formula & case & method & remark & solute segregation energy to the energetically preferred site from a substitutional site in bulk RhAl (negative if bound) [eV] \\
\hline
Ni substituting for Al at the Σ3 (111)[1$\bar{1}$0] symmetric tilt grain boundary in RhAl with the CsCl structure & A = 0.61 nm² per solute & r²SCAN & not checked against measurements & -0.29 \\